Computed values

formula & space group & system & functional & remark & result \\
\hline
ordered In$_{0.125}$Al$_{0.875}$N & Cm & Re at the In position, chemically ordered alloy & r2SCAN & this charge state isn't settled & shortest Re–N separation, defect charge -1 2.07 Å; displacement of Re from the lattice site in charge state -1 0.19 Å \\
ordered Ga$_{0.125}$Al$_{0.875}$N & Cm & Re at the Al position, alloy with ordered site occupancy, 4b crystallographic site with 4 adjacent nitrogen atoms, 1.89 Å away on average & r2SCAN & - & shortest Re–N separation, defect charge +4 1.82 Å; displacement of Re from the lattice site in charge state +4 0.04 Å; shortest Re–N separation, defect charge +3 1.87 Å; displacement of Re from the lattice site in charge state +3 0.06 Å; shortest Re–N separation, defect charge +2 1.92 Å; displacement of Re from the lattice site in charge state +2 0.08 Å \\